DFT results

## 1L-NbOBr2 in the NbOI2-type phase, at +4% strain along the halogen-bridged axis with the other axis held, in a form with the cell's two metals shifted opposite ways, on the polar form's lattice
PBEsol results
remark: not checked against measurements
energy relative to the polar form: 3.53 meV per 8-atom cell